RPBE gives Hf diffusion along the coincidence interface of Cu(111) with bcc Ta(110) (matched at 14:10 surface cells, rotated by 10.2°, Ta strained by 3.1% and -2.7%) (remark: the same calculation in r2SCAN missed its lab check; an idealized interface) a Hf_Cu–V_Cu pair migration barrier along [-101] of 1.35 eV and a Hf_Cu–V_Cu pair migration barrier along [1-21] of 1.35 eV.